Ba2CaPd3Bi4 (space group P-4m2), neutral Ba vacancy, 30-atom cell, from the pure elements by DFT-LDA (remark: doubtful: it includes the strain energy of another functional's geometry) → formation energy E<sub>f</sub> 4.30 eV
Mg1 Pd4 Pt4 (space group I4/mmm), point defect Pt<sub>Pd</sub><sup>×</sup>, supercell size: 27 atoms, reference: pure elements by PET-OMAD-S (machine-learned potential) → formation energy E<sub>f</sub> -0.04 eV
ordered ZnS<sub>0.125</sub>Se<sub>0.125</sub>Te<sub>0.75</sub> (space group Pmm2), point defect Te<sub>i</sub><sup>×</sup>, supercell size: 32 atoms, reference: pure elements by DFT (PBEsol) → formation energy E<sub>f</sub> 1.93 eV
Al2 Ir1 O6 (space group P4<sub>2</sub>/mnm), point defect Al<sub>Ir</sub><sup>×</sup>, supercell size: 36 atoms, reference: pure elements by DFT (r2SCAN) (remark: doubtful) → formation energy E<sub>f</sub> -3.10 eV
Al3 Pt1 Ta2 (space group R-3m), point defect Pt<sub>Ta</sub><sup>×</sup>, supercell size: 24 atoms, reference: pure elements by PET-MAD-S 1.6 (machine-learned potential) → formation energy E<sub>f</sub> 0.43 eV
AgAlSnTe4 (space group I-4), neutral Te vacancy, 35-atom cell, from the pure elements by WC (remark: doubtful: it includes the strain energy of another functional's geometry) → formation energy E<sub>f</sub> 1.57 eV
Be1 Cd1 Hg1 S3 (space group P3m1), point defect V<sub>Hg</sub><sup>×</sup>, supercell size: 24 atoms, reference: pure elements by DFT (r2SCAN) (remark: doubtful) → formation energy E<sub>f</sub> 2.20 eV
Cu3 Te4 Zn1 (space group P-43m), point defect Cu<sub>Te</sub><sup>×</sup>, supercell size: 32 atoms, reference: pure elements by DFT (PBEsol) → formation energy E<sub>f</sub> 2.23 eV
Co3 Fe1 Si4 Y2 (space group P-4m2), point defect V<sub>Co</sub><sup>×</sup> (site 3 of 3), supercell size: 40 atoms, reference: pure elements by r²SCAN-L (remark: doubtful: it includes the strain energy of another functional's geometry) → formation energy E<sub>f</sub> 1.76 eV
C1 N4 Nb4 Ta1 (space group I4mm), point defect V<sub>N</sub><sup>×</sup> (site 4 of 4), supercell size: 50 atoms, reference: pure elements by DFT (r2SCAN) → formation energy E<sub>f</sub> 0.92 eV
HgZnSeTe (space group P3m1), neutral Te interstitial, 32-atom cell, from the pure elements by DFT-LDA → formation energy E<sub>f</sub> 2.96 eV
Al2 Rh1 Zr6 (space group P-62m), point defect H<sub>i</sub><sup>×</sup>, supercell size: 27 atoms, reference: pure elements by DFT-LDA (remark: doubtful: it includes the strain energy of another functional's geometry) → formation energy E<sub>f</sub> -1.04 eV
As1 Br2 I1 Zn3 (space group Pm), point defect V<sub>Zn</sub><sup>×</sup> (next to 1 As, 1 Br and 2 I), supercell size: 28 atoms, reference: pure elements by DFT (r2SCAN) → formation energy E<sub>f</sub> 1.99 eV
Al2 Nb1 O9 Sr3 (space group P-3m1), point defect Nb<sub>Al</sub><sup>×</sup>, supercell size: 45 atoms, reference: pure elements by r²SCAN-L (remark: doubtful: it includes the strain energy of another functional's geometry) → formation energy E<sub>f</sub> -3.24 eV
HfCu4Al (space group F-43m), neutral Cu-on-Hf antisite, 48-atom cell, from the pure elements by hybrid DFT (HSE06) (remark: doubtful: it includes the strain energy of another functional's geometry) → formation energy E<sub>f</sub> -0.21 eV
AuAg14Bi (space group Amm2), neutral Ag vacancy (site 2 of 7), 32-atom cell, from the pure elements by r²SCAN+rVV10 → formation energy E<sub>f</sub> 1.07 eV